At the r2SCAN meta-GGA level, Au₃LaZn₄ [P4/mmm, tetragonal] shows a quadrupole coupling size (Zn) of 5.30 MHz and a highest NQR line (Zn) of 1.40 MHz.

According to r2SCAN+U+rVV10, Cl₆Cs₂LiMn [C2/m, monoclinic] has a quadrupole coupling size (Li) of 0.069 MHz, a highest NQR line (Li) of 0.036 MHz, a field gradient Vzz (Mn) of -4.76 ×10²¹ V/m², a field gradient's asymmetry (Mn) of 0.02, a quadrupole coupling size (Mn) of 38.0 MHz and a highest NQR line (Mn) of 11.4 MHz.

At the r2SCAN meta-GGA level, CrNiS₄Ti [Imma, orthorhombic] shows a quadrupole coupling size (Cr) of 4.05 MHz, a highest NQR line (Cr) of 2.23 MHz, a field gradient Vzz (Ti) of -1.00 ×10²¹ V/m², a field gradient's asymmetry (Ti) of 0.84, a quadrupole coupling size (Ti) of 5.99 MHz and a highest NQR line (Ti) of 1.19 MHz.

At the r2SCAN meta-GGA level, BrClLi₂ [P3m1, trigonal] shows a quadrupole coupling size (Cl) of 2.00 MHz and a highest NQR line (Cl) of 1.00 MHz.

According to r2SCAN+U, HgCrMoF6 [P-31c] has a quadrupole coupling size (Mo) of 2.38 MHz, a highest NQR line (Mo) of 0.715 MHz, a field gradient Vzz (F) of -8.23 ×10²¹ V/m² and a field gradient's asymmetry (F) of 0.90.

At the r2SCAN+rVV10 level, CuF₃O₂ [P2/m, monoclinic] shows a quadrupole coupling size (O) of 7.81 MHz and a highest NQR line (O) of 2.32 MHz.

At the r2SCAN meta-GGA level, Ba₂BiHfO₆ [I4/m, tetragonal] shows a quadrupole coupling size (Bi) of 9.92 MHz, a highest NQR line (Bi) of 1.65 MHz, a field gradient Vzz (Hf) of 1.15 ×10²¹ V/m², a field gradient's asymmetry (Hf) of 0.00, a quadrupole coupling size (Hf) of 94.0 MHz and a highest NQR line (Hf) of 20.1 MHz.

At the r2SCAN+U level, CsCuNiF5 [Imma] shows a quadrupole coupling size (Cu) of 49.9 MHz, a highest NQR line (Cu) of 24.9 MHz, a field gradient Vzz (Ni) of -1.54 ×10²¹ V/m², a field gradient's asymmetry (Ni) of 0.14, a quadrupole coupling size (Ni) of 6.02 MHz and a highest NQR line (Ni) of 3.02 MHz.

At the r2SCAN+rVV10 level, As₂La₂Mg [P4/mbm, tetragonal] shows a quadrupole coupling size (Mg) of 4.47 MHz, a highest NQR line (Mg) of 1.34 MHz, a field gradient Vzz (As) of 9.81 ×10²¹ V/m², a field gradient's asymmetry (As) of 0.22, a quadrupole coupling size (As) of 73.7 MHz and a highest NQR line (As) of 37.2 MHz.

According to r2SCAN+rVV10, CaCsI₆Y [P3̄1c, trigonal] has a quadrupole coupling size (I) of 194 MHz and a highest NQR line (I) of 51.4 MHz.

According to r2SCAN meta-GGA, F₃K₂O₂V [Pnma, orthorhombic] has a quadrupole coupling size (O) of 2.51 MHz and a highest NQR line (O) of 0.682 MHz.

At the r2SCAN meta-GGA level, O₆ReSr₂Zn [I4/m, tetragonal] shows a quadrupole coupling size (Zn) of 2.47 MHz, a highest NQR line (Zn) of 0.703 MHz, a field gradient Vzz (Re) of 16.2 ×10²¹ V/m², a field gradient's asymmetry (Re) of 0.53, a quadrupole coupling size (Re) of 758 MHz and a highest NQR line (Re) of 217 MHz.

According to r2SCAN meta-GGA, MoNbRhTa [P4mm, tetragonal] has a quadrupole coupling size (Nb) of 10.7 MHz, a highest NQR line (Nb) of 1.79 MHz, a field gradient Vzz (Mo) of 5.55 ×10²¹ V/m², a field gradient's asymmetry (Mo) of 0.00, a quadrupole coupling size (Mo) of 2.95 MHz and a highest NQR line (Mo) of 0.886 MHz.

At the r2SCAN meta-GGA level, AlGdNi [P6̄2m, hexagonal] shows a quadrupole coupling size (Al) of 3.54 MHz and a highest NQR line (Al) of 1.01 MHz.

At the r2SCAN+rVV10 level, MnNiRb₂S₄ [Fddd, orthorhombic] shows a quadrupole coupling size (Ni) of 5.50 MHz, a highest NQR line (Ni) of 2.94 MHz, a field gradient Vzz (Mn) of -1.19 ×10²¹ V/m², a field gradient's asymmetry (Mn) of 0.36, a quadrupole coupling size (Mn) of 9.52 MHz and a highest NQR line (Mn) of 2.79 MHz.

According to r2SCAN meta-GGA, HfNbNi6 [P-6m2] has a quadrupole coupling size (Nb) of 46.4 MHz and a highest NQR line (Nb) of 7.74 MHz.

At the r2SCAN meta-GGA level, Ni₂Ti₂Zn₃ [R3̄m, rhombohedral] shows a quadrupole coupling size (Ni) of 0.306 MHz and a highest NQR line (Ni) of 0.153 MHz.

At the r2SCAN+U level, Ba2FeTiO6 [Fm-3m] shows a quadrupole coupling size (O) of 7.35 MHz and a highest NQR line (O) of 2.20 MHz.

At the r2SCAN+rVV10 level, C₁₄H₂₀Br₃IN₂ [C2/c, monoclinic] shows a quadrupole coupling size (I) of 2667 MHz and a highest NQR line (I) of 800 MHz.

According to r2SCAN meta-GGA, Mg₄N₈Nb₃Ti [R3̄m, rhombohedral] has a quadrupole coupling size (Nb) of 23.3 MHz and a highest NQR line (Nb) of 3.83 MHz.

According to r2SCAN meta-GGA, Co₃Mg₂Zn [R3̄m, rhombohedral] has a quadrupole coupling size (Co) of 32.9 MHz, a highest NQR line (Co) of 6.99 MHz, a field gradient Vzz (Zn) of -10.5 ×10²¹ V/m², a field gradient's asymmetry (Zn) of 0.00, a quadrupole coupling size (Zn) of 30.9 MHz and a highest NQR line (Zn) of 9.27 MHz.

According to r2SCAN+U, CrNbO₆Sc [P3̄1c, trigonal] has a quadrupole coupling size (Cr) of 32.3 MHz, a highest NQR line (Cr) of 16.2 MHz, a field gradient Vzz (Nb) of 5.71 ×10²¹ V/m², a field gradient's asymmetry (Nb) of 0.00, a quadrupole coupling size (Nb) of 44.2 MHz and a highest NQR line (Nb) of 7.37 MHz.

According to r2SCAN meta-GGA, Cu₃Zn [P6₃/mmc, hexagonal] has a quadrupole coupling size (Zn) of 0.459 MHz and a highest NQR line (Zn) of 0.138 MHz.

According to r2SCAN meta-GGA, N₆TaY₃Zr₂ [C2/m, monoclinic] has a quadrupole coupling size (Ta) of 139 MHz and a highest NQR line (Ta) of 26.6 MHz.

At the r2SCAN meta-GGA level, Ca₂GaZn₂ [Immm, orthorhombic] shows a quadrupole coupling size (Zn) of 5.79 MHz, a highest NQR line (Zn) of 1.54 MHz, a field gradient Vzz (Ga) of 4.04 ×10²¹ V/m², a field gradient's asymmetry (Ga) of 0.41, a quadrupole coupling size (Ga) of 16.7 MHz and a highest NQR line (Ga) of 8.57 MHz.

At the r2SCAN meta-GGA level, Ir₃Na₃S₈Ti [R3̄m, rhombohedral] shows a quadrupole coupling size (Ti) of 3.23 MHz and a highest NQR line (Ti) of 0.692 MHz.

According to r2SCAN meta-GGA, BaMgGaGe2 [I-4m2] has a quadrupole coupling size (Mg) of 2.33 MHz, a highest NQR line (Mg) of 0.700 MHz, a field gradient Vzz (Ga) of 1.13 ×10²¹ V/m², a field gradient's asymmetry (Ga) of 0.00, a quadrupole coupling size (Ga) of 4.69 MHz and a highest NQR line (Ga) of 2.34 MHz.

According to r2SCAN meta-GGA, Co₆MoTa [Pmm2, orthorhombic] has a quadrupole coupling size (Mo) of 0.636 MHz and a highest NQR line (Mo) of 0.179 MHz.

At the r2SCAN meta-GGA level, As₃PuZn₃ [R3̄, rhombohedral] shows a quadrupole coupling size (As) of 34.8 MHz and a highest NQR line (As) of 18.7 MHz.

According to r2SCAN meta-GGA, Ga₂LaMgPd₂ [P3̄m1, trigonal] has a quadrupole coupling size (Mg) of 8.72 MHz, a highest NQR line (Mg) of 2.62 MHz, a field gradient Vzz (Ga) of 0.17 ×10²¹ V/m², a field gradient's asymmetry (Ga) of 0.00, a quadrupole coupling size (Ga) of 0.702 MHz and a highest NQR line (Ga) of 0.351 MHz.

According to r2SCAN meta-GGA, AgLaPdZn [R3m, rhombohedral] has a quadrupole coupling size (Zn) of 22.3 MHz and a highest NQR line (Zn) of 6.70 MHz.

According to r2SCAN meta-GGA, Au₆HfMn [C2/m, monoclinic] has a quadrupole coupling size (Mn) of 4.11 MHz and a highest NQR line (Mn) of 1.23 MHz.